DFT results

formula & case & functional & remark & ¹⁷O quadrupole coupling C_Q (eQV_zz/h) [MHz] & EFG tensor asymmetry \\
\hline
amorphous InGaZnO4 cooled from the melt at 3 K/ps & O atom (bonded to 2 In and 1 Ga; 3.74 Å from the defect) at interstitial H (charge +1; as a hydroxyl; nearest metals In at 2.3 Å, Zn at 2.4 Å, Zn at 2.4 Å, Ga at 2.7 Å and In at 2.8 Å) & r²SCAN & such values missed their lab check; a learned potential made the glass; includes a lasting rearrangement of the glass & 3.97 & 0.39 \\